Computed values

- YNiSb (P63/mmc, no. 194): r2SCAN E_form -0.91 eV/atom
- BaSrLa4Ca2O10 (I422, no. 97): HSE06 theoretical direct band gap 4.480 eV
- YScC (P2/m, no. 10): AM05 E_form -0.36 eV/atom
- Cs2NaInBr2Cl4 (I4/mmm, no. 139): HSE06 theoretical band gap Eg 3.92 eV
- LuMo5 (P4/mmm, no. 123): r2SCAN (remark: without LO-TO splitting) ω_max(Γ) 264 cm^-1
- HfTaSe2Te2 (P2/m): BEEF-vdW E_form -0.77 eV/atom
- Cd2ZnSSe2 (P3m1, no. 156): PBEsol+D3(BJ) mean atomic volume 24.8 A^3/atom
- NiCuTe (F-43m, no. 216): rMS-RPBEl density of states within about 0.2 eV of the Fermi energy 0.500 states/eV per atom, average vF 6.186 10⁵ m/s
- Au2In2SnSb (R3m, no. 160): HSE06 E_form -0.12 eV/atom
- InAl2BSb4 (R3m): PBEsol E_form 0.18 eV/atom
- Ba2InAlO5 (Imma): r2SCAN lowest q = 0 optical phonon frequency ν_opt (minus sign if imaginary) 81.09 cm^-1
- Ru3GeSi2 (P4/mmm): r2SCAN theoretical band gap Eg 0.00 eV
- Sc2Rh2Zn (Immm, no. 71): r2SCAN ρ_calc 6.946 g cm⁻³, mean nearest-neighbour distance 2.593 Å, lattice parameter along the a axis 4.051 Å, lattice constant b 5.662 Å, c 7.527 Å, ⟨d⟩ from the Rh site to its 10 NNs 2.755 Å
- Au2Al2S2TeSe (P1, no. 1): r2SCAN lowest q = 0 optical phonon frequency ν_opt (minus sign if imaginary) 36.03 cm^-1, average ε∞ 6.543, direction-averaged n(0) 2.558
- CaBeSi (F-43m, no. 216): HSE12s lowest q = 0 optical phonon frequency ν_opt (minus sign if imaginary) 312.2 cm^-1
- SrRh2GeAs (Fmm2, no. 42): PBEsol density of states within about 0.4 eV of the Fermi energy 0.563 states/eV per atom, maximum zone-centre vibrational frequency of the computational cell 253.6 cm^-1